{"formula": "CuY3GeSe7", "sg": "P6_3, No. 173", "xc": "HSE06", "calculated energy gap [eV]": 2.1}
{"formula": "MgAg2SiS4", "sg": "I-4, No. 82", "xc": "GW (G₀W₀@r2SCAN)", "calculated energy gap [eV]": 3.2}
{"formula": "C4H8Cl2CoO2", "sg": "C2/c", "xc": "r2SCAN+rVV10", "calculated energy gap [eV]": 1.6}
{"formula": "Ga2HgLi8", "sg": "R-3m, No. 166", "xc": "r²SCAN", "calculated energy gap [eV]": 0.0}
{"formula": "Ga2CaP2", "sg": "P6_3/mmc, No. 194", "xc": "HSE06", "calculated energy gap [eV]": 0.8}
{"formula": "PtRh2Fe3", "sg": "P4/mmm, No. 123", "xc": "HSE06", "calculated energy gap [eV]": 0.0}
{"formula": "MnB2H8", "sg": "I4_1/acd, No. 142", "xc": "r²SCAN", "calculated energy gap [eV]": 3.5}
{"formula": "NaTmS2O8", "sg": "P2_1/m, No. 11", "xc": "r²SCAN", "remark": "4f levels left out", "calculated energy gap [eV]": 6.6}
{"formula": "CoMn2O6", "sg": "P-31m", "xc": "HSE06", "calculated energy gap [eV]": 2.6}
{"formula": "UGaSr2O6", "sg": "P2_1/c, No. 14", "xc": "HSE06", "calculated energy gap [eV]": 4.0}
{"formula": "V(OH)Cl", "sg": "R3m", "xc": "r2SCAN+U+rVV10", "calculated energy gap [eV]": 3.1}
{"formula": "C17H13NO5", "sg": "P-1", "xc": "r2SCAN+rVV10", "calculated energy gap [eV]": 2.2}
{"formula": "In5GaS6", "sg": "P21/m", "xc": "r²SCAN", "calculated energy gap [eV]": 1.2}
{"formula": "C26H38Cl2N2O4Ru2", "sg": "P-1, No. 2", "xc": "HSE06", "calculated energy gap [eV]": 3.3}
{"formula": "Zn4Ag8Ca", "sg": "I4/mmm, No. 139", "xc": "r²SCAN", "calculated energy gap [eV]": 0.0}
{"formula": "Nb3ScSe6", "sg": "P6_3/mcm, No. 193", "xc": "HSE06", "calculated energy gap [eV]": 0.5}
{"formula": "TaLaN3", "sg": "C2/m, No. 12", "xc": "HSE06", "calculated energy gap [eV]": 2.5}
{"formula": "ZnPd6Mn", "sg": "P4/mmm, No. 123", "xc": "r²SCAN", "calculated energy gap [eV]": 0.0}
{"formula": "Na2InGaF6", "sg": "R3", "xc": "HSE06", "calculated energy gap [eV]": 4.4}
{"formula": "MoRbCl6", "sg": "Cm, No. 8", "xc": "HSE06", "calculated energy gap [eV]": 1.5}
{"formula": "In2LiKBr8", "sg": "I-4m2, No. 119", "xc": "HSE06", "calculated energy gap [eV]": 3.9}
{"formula": "FeYbO4", "sg": "I4_1/amd, No. 141", "xc": "HSE06", "calculated energy gap [eV]": 1.5}
{"formula": "kosmochlor (CrNaSi2O6)", "xc": "HSE06", "calculated energy gap [eV]": 4.8}
{"formula": "PuAgLi2Cl6", "sg": "R3, No. 146", "xc": "HSE06", "calculated energy gap [eV]": 3.6}
{"formula": "C18H13NO2", "sg": "P-1", "xc": "HSE06", "calculated energy gap [eV]": 2.3}
{"formula": "Tl4Rb2O7", "sg": "P-31m, No. 162", "xc": "HSE06", "calculated energy gap [eV]": 1.1}
{"formula": "GdI3", "sg": "C2/m", "xc": "HSE06", "calculated energy gap [eV]": 3.5}
{"formula": "SrGe2O5", "sg": "Cmce, No. 64", "xc": "HSE06", "calculated energy gap [eV]": 4.1}
{"formula": "BaHgZnF6", "sg": "P312", "xc": "HSE06", "calculated energy gap [eV]": 5.0}
{"formula": "NpNa5O4", "sg": "C2/m, No. 12", "xc": "HSE06", "calculated energy gap [eV]": 0.6}
{"formula": "Al2BaSi2", "sg": "I4/mmm, No. 139", "xc": "HSE06", "calculated energy gap [eV]": 0.0}
{"formula": "TiDyGe", "sg": "P4/nmm, No. 129", "xc": "r²SCAN", "remark": "4f levels left out", "calculated energy gap [eV]": 0.0}